B3LYP-D4/C-PCM with 12 explicit outer waters gives aqueous [Ni(C2H2N3)(C2H3N3)(H2O)4]⁺ (octahedral, triplet, ligand bound by 2 ring N, protonated at ring N; ligand, in any protonation state: 1,2,4-triazole) a ⟨r(Ni–N_ring)⟩ of 2.065 Å, a mean Ni–O(aqua) distance of 2.136 Å, a number of H-bonds donated by the solute to the outer waters of 7 and a number of hydrogen bonds accepted from outer-sphere water molecules of 7.